Computed values

| Formula | System | Theory | Remark | Electric quadrupole coupling constant C_Q of the O-17 nucleus [MHz] |
|---|---|---|---|---|
| amorphous InGaZnO4 of low density (5.53 g/cm³) | O atom (bonded to 1 In, 1 Ga and 1 Zn; 2.76 Å from the defect) at an O vacancy (charge 0; the missing O was bonded to 2 In, 1 Ga and 1 Zn; nearest metals Ga at 1.4 Å, Zn at 1.6 Å, In at 2.5 Å, In at 2.9 Å and Ga at 3.1 Å) | HSE06 on r²SCAN geometries | such values missed their lab check; a learned potential made the glass | 5.79 |